Computed values

* PdTa2 (space group Fmmm): rev-vdW-DF2 density of states N(E) averaged over approximately EF ± 0.4 eV 0.776 states/eV per atom